Calculated properties

amorphous InGaZnO4 (a-InGaZnO4), O atom (bonded to 1 In, 1 Ga and 2 Zn; 3.68 Å from the defect) at interstitial H (charge +1; as a hydroxyl; nearest metals Zn at 2.2 Å, Zn at 2.4 Å, Zn at 2.7 Å, In at 2.7 Å and In at 2.9 Å) | r²SCAN (remark: not checked against measurements; a learned potential made the glass; without the cell's charged background, about 0.2 eV higher per unit of positive charge; with the core hole its sign may differ) | O 1s binding energy shift without final-state effects, relative to the O average in the defect-free film 0.12 eV | ΔE_B(O 1s, initial state) with respect to the same site in the defect-free cell 0.37 eV